Simulation summary

Task: estimate the r²SCAN+SOC result for VGa in Cmcm (+1.5% biaxial strain in the (001) plane).
Answer: calculated bandgap 0.00 eV
In experiments on unstrained VGa (phase not stated), the band gap is 0 eV (a metal, no gap).

Q: What does HSE12s give for NaHgSbO4 in I-4 (remark: doubtful: it relaxed to a cell whose proportions differ from the given one's by over 8%)?
A: The volume per atom is 18.8 Å3/atom.

Q: What does PBEsol give for Hf2MoAg in Fm-3m?
A: The calculated bandgap is 0.00 eV.

Task: estimate the PBEsol result for Au3Nb2Ta in P4/mmm, tetragonal (at the lattice parameters of TaNb2Rh3).
Answer: avg. NN distance rNN 2.768 Å and mean distance d_avg of the 12 nearest atoms from the Au site 2.791 Å